[r2SCAN meta-GGA] monoclinic V2Eu2O7 [#12]: number of electrons in occupied 5d states per Eu atom = 0.9, Eu 5d-band center vs. E_F (occupied states) = -5.55 eV, number of electrons in occupied 4f states per Eu atom = 6.7, Eu 4f-band center vs. E_F (occupied states) = -0.31 eV, number of electrons in occupied 3d states per V atom = 3.0, V 3d-band center vs. E_F (occupied states) = -5.98 eV
[r2SCAN meta-GGA] tetragonal ZnPtPdMn [#119]: number of electrons in occupied 3d states per Zn atom = 10, Zn 3d-band center vs. E_F (occupied states) = -7.59 eV
[r2SCAN+rVV10] monoclinic C2H8Li2N8O8 [#15]: number of electrons in occupied 1s states per H atom = 0.4, occupied H 1s band center relative to the valence band maximum = -7.44 eV
[r2SCAN+rVV10] triclinic C14H28N2O12Zn [#2]: number of electrons in occupied 2p states per N atom = 3.6, occupied N 2p band center relative to the valence band maximum = -4.28 eV, number of electrons in occupied 1s states per H atom = 0.5, occupied H 1s band center relative to the valence band maximum = -5.99 eV, number of electrons in occupied 3d states per Zn atom = 10, occupied Zn 3d band center relative to the valence band maximum = -3.65 eV
[r2SCAN+U] Rb2TlMn2F7 [I4/mmm]: number of electrons in occupied 4p states per Rb atom = 6.0, occupied Rb 4p band center relative to the valence band maximum = -9.67 eV, number of electrons in occupied 6s states per Tl atom = 1.9, occupied Tl 6s band center relative to the valence band maximum = -3.35 eV, number of electrons in occupied 6p states per Tl atom = 0.4, occupied Tl 6p band center relative to the valence band maximum = -4.47 eV
[r2SCAN+U] monoclinic WCrMg2O6 [#14]: number of electrons in occupied 3d states per Cr atom = 4.1, occupied Cr 3d band center relative to the valence band maximum = -3.36 eV, number of electrons in occupied 5d states per W atom = 3.3, occupied W 5d band center relative to the valence band maximum = -5.56 eV, number of electrons in occupied 2p states per O atom = 5.1, occupied O 2p band center relative to the valence band maximum = -4.68 eV
[r2SCAN meta-GGA] trigonal Hg2KRb3F9 [#164]: number of electrons in occupied 2p states per F atom = 5.7, F 2p-band center vs. E_F (occupied states) = -2.60 eV
[r2SCAN meta-GGA] KAsO3 [P-1]: number of electrons in occupied 3p states per K atom = 6.0, occupied K 3p band center relative to the valence band maximum = -10.38 eV, number of electrons in occupied 4s states per As atom = 0.5, occupied As 4s band center relative to the valence band maximum = -8.07 eV, number of electrons in occupied 4p states per As atom = 1.3, occupied As 4p band center relative to the valence band maximum = -4.17 eV
[r2SCAN+U] BaCu3Pd4O12 [Im-3]: number of electrons in occupied 2p states per O atom = 5.0, O 2p-band center vs. E_F (occupied states) = -3.29 eV
[r2SCAN meta-GGA] tetragonal PbAg2BaF8 [#82]: number of electrons in occupied 6p states per Pb atom = 0.7, occupied Pb 6p band center relative to the valence band maximum = -5.19 eV, number of electrons in occupied 2p states per F atom = 5.7, occupied F 2p band center relative to the valence band maximum = -3.59 eV
[r2SCAN meta-GGA] CuSnF5 [C2/c]: number of electrons in occupied 2p states per F atom = 5.6, occupied F 2p band center relative to the valence band maximum = -6.46 eV
[r2SCAN meta-GGA] orthorhombic Bi6Pd5 [#71]: number of electrons in occupied 4d states per Pd atom = 9.4, Pd 4d-band center vs. E_F (occupied states) = -2.84 eV, number of electrons in occupied 6s states per Bi atom = 1.9, Bi 6s-band center vs. E_F (occupied states) = -10.76 eV, number of electrons in occupied 6p states per Bi atom = 3.0, Bi 6p-band center vs. E_F (occupied states) = -3.35 eV
[r2SCAN+rVV10] orthorhombic C6H2Cl4InN2S4 [#63]: number of electrons in occupied 5s states per In atom = 0.8, occupied In 5s band center relative to the valence band maximum = -7.63 eV, number of electrons in occupied 5p states per In atom = 0.8, occupied In 5p band center relative to the valence band maximum = -4.12 eV, number of electrons in occupied 2p states per C atom = 2.6, occupied C 2p band center relative to the valence band maximum = -6.26 eV
[r2SCAN+rVV10] triclinic ScPSe2S2 [#2]: number of electrons in occupied 3d states per Sc atom = 1.6, occupied Sc 3d band center relative to the valence band maximum = -2.29 eV, number of electrons in occupied 3p states per P atom = 2.9, number of electrons in occupied 4p states per Se atom = 4.4, occupied Se 4p band center relative to the valence band maximum = -2.01 eV, number of electrons in occupied 3p states per S atom = 4.6
[r2SCAN meta-GGA] Zr2TaRu5B2 [P4/mbm]: number of electrons in occupied 2p states per B atom = 2.4, B 2p-band center vs. E_F (occupied states) = -4.00 eV
[r2SCAN meta-GGA] cubic Rh7Sc4P6 [#229]: number of electrons in occupied 3d states per Sc atom = 1.9, Sc 3d-band center vs. E_F (occupied states) = -3.40 eV, number of electrons in occupied 4d states per Rh atom = 8.2, Rh 4d-band center vs. E_F (occupied states) = -3.70 eV, number of electrons in occupied 3p states per P atom = 3.6, P 3p-band center vs. E_F (occupied states) = -5.10 eV
[r2SCAN meta-GGA] Ca3In12Ga [P4/mmm]: number of electrons in occupied 5s states per In atom = 1.3, In 5s-band center vs. E_F (occupied states) = -4.96 eV, number of electrons in occupied 5p states per In atom = 2.0, In 5p-band center vs. E_F (occupied states) = -2.96 eV, number of electrons in occupied 4s states per Ga atom = 1.5, Ga 4s-band center vs. E_F (occupied states) = -4.74 eV
[r2SCAN meta-GGA] hexagonal FeMnGe [#189]: number of electrons in occupied 4p states per Ge atom = 3.2, Ge 4p-band center vs. E_F (occupied states) = -4.14 eV
[r2SCAN+rVV10] monoclinic K5RbTe3 [#15]: number of electrons in occupied 4p states per Rb atom = 6.0, occupied Rb 4p band center relative to the valence band maximum = -10.67 eV, number of electrons in occupied 3p states per K atom = 6.0, occupied K 3p band center relative to the valence band maximum = -13.48 eV, number of electrons in occupied 5s states per Te atom = 1.8, occupied Te 5s band center relative to the valence band maximum = -8.67 eV
[r2SCAN+rVV10] monoclinic ThPb3Li2Te6 [#12]: number of electrons in occupied 5s states per Te atom = 1.7, occupied Te 5s band center relative to the valence band maximum = -10.66 eV, number of electrons in occupied 5p states per Te atom = 4.6, occupied Te 5p band center relative to the valence band maximum = -2.06 eV
[r2SCAN meta-GGA] monoclinic MgCd(NO2)4·2H2O [#15]: number of electrons in occupied 4d states per Cd atom = 10, occupied Cd 4d band center relative to the valence band maximum = -6.58 eV, number of electrons in occupied 2p states per N atom = 2.5, occupied N 2p band center relative to the valence band maximum = -5.76 eV, number of electrons in occupied 1s states per H atom = 0.4, occupied H 1s band center relative to the valence band maximum = -7.46 eV
[r2SCAN+rVV10] tetragonal La5NSe4 [#139]: number of electrons in occupied 4p states per Se atom = 4.4, Se 4p-band center vs. E_F (occupied states) = -4.26 eV
[r2SCAN meta-GGA] tetragonal Ga4Au3PtLa2 [#115]: number of electrons in occupied 5d states per Au atom = 9.5, Au 5d-band center vs. E_F (occupied states) = -5.31 eV, number of electrons in occupied 4s states per Ga atom = 1.2, Ga 4s-band center vs. E_F (occupied states) = -6.67 eV, number of electrons in occupied 4p states per Ga atom = 2.3, Ga 4p-band center vs. E_F (occupied states) = -3.14 eV
[r2SCAN meta-GGA] orthorhombic Zr2CaBaO6 [#65]: number of electrons in occupied 5p states per Ba atom = 5.9, occupied Ba 5p band center relative to the valence band maximum = -10.25 eV, number of electrons in occupied 4d states per Zr atom = 1.8, occupied Zr 4d band center relative to the valence band maximum = -2.78 eV, number of electrons in occupied 2p states per O atom = 5.1, occupied O 2p band center relative to the valence band maximum = -1.71 eV
[r2SCAN meta-GGA] orthorhombic GaZnCuRh [#47]: number of electrons in occupied 4s states per Ga atom = 1.3, Ga 4s-band center vs. E_F (occupied states) = -7.69 eV, number of electrons in occupied 4p states per Ga atom = 2.6, Ga 4p-band center vs. E_F (occupied states) = -4.45 eV
[r2SCAN+rVV10] cubic TaAg3S4 [#215]: number of electrons in occupied 4d states per Ag atom = 9.7, occupied Ag 4d band center relative to the valence band maximum = -3.70 eV, number of electrons in occupied 5d states per Ta atom = 3.8, number of electrons in occupied 3p states per S atom = 4.7, occupied S 3p band center relative to the valence band maximum = -3.16 eV
[r2SCAN meta-GGA] orthorhombic Sn2NiSc [#63]: number of electrons in occupied 3d states per Sc atom = 1.9, Sc 3d-band center vs. E_F (occupied states) = -2.07 eV, number of electrons in occupied 3d states per Ni atom = 9.0, Ni 3d-band center vs. E_F (occupied states) = -2.24 eV, number of electrons in occupied 5s states per Sn atom = 1.4, Sn 5s-band center vs. E_F (occupied states) = -8.06 eV
[r2SCAN meta-GGA] orthorhombic NiMoTi3 [#63]: number of electrons in occupied 3d states per Ti atom = 2.9, Ti 3d-band center vs. E_F (occupied states) = -1.53 eV, number of electrons in occupied 4d states per Mo atom = 5.7, Mo 4d-band center vs. E_F (occupied states) = -1.78 eV, number of electrons in occupied 3d states per Ni atom = 8.8, Ni 3d-band center vs. E_F (occupied states) = -2.44 eV
[r2SCAN meta-GGA] La3NiIn5 [P-62m]: number of electrons in occupied 5s states per In atom = 1.1, In 5s-band center vs. E_F (occupied states) = -5.66 eV, number of electrons in occupied 5p states per In atom = 2.1, In 5p-band center vs. E_F (occupied states) = -2.20 eV
[r2SCAN meta-GGA] tetragonal Au2CuMn [#139]: number of electrons in occupied 3d states per Mn atom = 5.5, Mn 3d-band center vs. E_F (occupied states) = -3.52 eV, number of electrons in occupied 3d states per Cu atom = 9.8, Cu 3d-band center vs. E_F (occupied states) = -2.61 eV, number of electrons in occupied 5d states per Au atom = 9.7, Au 5d-band center vs. E_F (occupied states) = -5.05 eV
[r2SCAN+rVV10] C17H14BFN2O2 [P21]: number of electrons in occupied 2p states per C atom = 2.8, occupied C 2p band center relative to the valence band maximum = -4.96 eV, number of electrons in occupied 1s states per H atom = 0.7, occupied H 1s band center relative to the valence band maximum = -6.72 eV, number of electrons in occupied 2p states per B atom = 1.2, occupied B 2p band center relative to the valence band maximum = -6.39 eV
[r2SCAN meta-GGA] tetragonal CuRh2Y3 [#123]: number of electrons in occupied 4d states per Y atom = 2.1, Y 4d-band center vs. E_F (occupied states) = -2.35 eV, number of electrons in occupied 4d states per Rh atom = 8.4, Rh 4d-band center vs. E_F (occupied states) = -2.46 eV, number of electrons in occupied 3d states per Cu atom = 9.7, Cu 3d-band center vs. E_F (occupied states) = -3.13 eV